| compound | system | theory | remark | Ea,min of a single metal-to-metal H hop, q = -1 [eV] |
|---|---|---|---|---|
| H interstitial in amorphous In-Sn-Zn-O (In:Sn:Zn = 1:1:1) | average of 3 sites, each surrounded by 1 In + 1 Sn | HSE06 | a learned potential made the glass; not checked against measurements; in r2SCAN it would probably ionise first at some sites; a larger cell would probably lower r2SCAN's barrier at some sites | 0.71 |